Crystal  Space group  Functional  Remark  Formation energy per atom [eV per atom]  experimental value
SC16 gallium arsenide  -  DFT-PBE  -  -0.21  GaAs (zincblende, F-43m): formation enthalpy = -74 kJ/mol
TaAlCo<sub>6</sub>  P-6m2  DFT-r2SCAN  -  -0.07  -
In<sub>4</sub>O<sub>3</sub>  P2<sub>1</sub>/m  SevenNet-l3i5 (machine-learned potential)  doubtful: it includes the strain energy of another functional's geometry  -0.97  -
TiWAl2Ni2  Imm2  MACE-MPA-0 (machine-learned potential)  -  -0.40  -
Mg<sub>7</sub>Mn  Fm-3m  DFT-PBE  not the ground state  0.12  -
PdPb2  I4/mcm  SevenNet-0 (machine-learned potential)  -  -0.21  -
PtSe  P63/mmc  PET-MAD-S 1.6 (machine-learned potential)  -  -0.03  -
Cd<sub>2</sub>SnGeO<sub>6</sub>  R3  MACE-MPA-0 (machine-learned potential)  -  -1.58  -
lanthana (La<sub>2</sub>O<sub>3</sub>)  P6/mmm  DFT-r2SCAN  -  -3.50  La2O3 (A-type (hexagonal), P-3m1): formation enthalpy = -1793 kJ/mol (298.15 K, combustion calorimetry)
HfSn<sub>3</sub>Te<sub>8</sub>  R-3m  DFT-r2SCAN  doubtful: it includes the strain energy of another functional's geometry  -0.31  -
HfMo4N5  C2/m  DFT-PBE  doubtful: it includes the strain energy of another functional's geometry  -0.51  -
GaB<sub>2</sub>N<sub>3</sub>  Fmm2  r²SCAN+rVV10  -  -0.94  -
27R-SiC  R3m  DFT-PBE  doubtful: it includes the strain energy of another functional's geometry  -0.24  SiC (phase not stated): formation enthalpy = -65.3 kJ/mol (298 K, marked uncertain)
Al4TeSeS2  No. 156  SevenNet-l3i5+D3(BJ) (machine-learned potential)  -  -0.65  -
Mn<sub>6</sub>IrPt  P-6m2  DFT-PBE  -  -0.17  -
Sc<sub>2</sub>LaAlO<sub>6</sub>  R3  BLYP  doubtful: it includes the strain energy of another functional's geometry  -3.40  -